AlPtW3Nb3 (No. 146) | DFT-HSE06 | calculated E_g 0.0 eV
Ba6PdAg5 (Cmmm), (100) surface, 8.4 Å film | DFT-PBEsol | calculated E_g 0.0 eV
Sr2SO5 (No. 5) | LAK | calculated E_g 1.9 eV
GaNi5Se2 (No. 139), isolated sheet, N = 2 layers | rVV10 | calculated E_g 0.0 eV
NaK2I3 (No. 71), (100) surface, 9.5 Å thick film | SCAN+rVV10 | calculated E_g 3.9 eV
Mg4Sr (No. 87), (101) surface, 12.8 Å thick film | DFT-HSE06 | calculated E_g 0.0 eV
Heusler AlPd2Sc | DFT-PBEsol | calculated E_g 0.0 eV
AlAu2Pd3 (No. 65), (010) surface, 6.2 Å thick film | DFT (LDA) | calculated E_g 0.0 eV
TiSn2S2Se4 (C2/m), sheet, 2 layers | HSE06+D3 | calculated E_g 0.7 eV
GaNb4Ge (No. 124), (101) surface, 10.0 Å thick film | DFT-HSE06 | calculated E_g 0.0 eV
Al2GaB2N5 (No. 44), (010) surface, 14.3 Å thick film | sX-LDA | calculated E_g 2.8 eV
AgPdCaSi2, (100) thin film, thickness ≈ 10 Å | DFT-HSE06 | calculated E_g 0.0 eV
Au2MgBa, (11-20) thin film, thickness ≈ 14 Å, indices referred to the ordered cell, Cu substituted for the outermost Au | HSE12 | calculated E_g 0.0 eV
ordered GaTe0.25Se0.25S0.5 (No. 8) | PBE0 | calculated E_g 2.4 eV
ordered Mg0.5Cd0.5S0.5Te0.5 (No. 123) | DFT-r2SCAN | calculated E_g 0.0 eV
WLi3O3F3 (No. 146) | r²SCANh | calculated E_g 6.0 eV
Al4Cu7CoMn4 (No. 215) | PBEsol+DMFT | calculated E_g 0.0 eV
Cd3BeS4 (No. 121), (100) surface, 8.4 Å thick film | DFT-PBEsol | calculated E_g 0.7 eV
RuCs2O2Cl4 (No. 139), (100) surface, 14.5 Å thick film | DFT-HSE06 | calculated E_g 3.0 eV
ordered YGa2Sc0.5Al0.5N4 (No. 38) | SCAN0 | calculated E_g 3.6 eV
Rb2K4SbBi (No. 38) | DFT-r2SCAN | calculated E_g 0.4 eV
MnUBa2S2O4 (No. 139) | SOGGA | calculated E_g 0.5 eV
LaS2 (Pnma), (100) surface, 4.0 Å film | DFT-PBEsol (remark: doubtful: the cells may differ in a second way, such as a distortion that only some of them made, so their differences needn't come from the stated change) | calculated E_g 2.5 eV
InGaAl4P2Sb4 (Cm) | DFT-PBEsol | calculated E_g 0.7 eV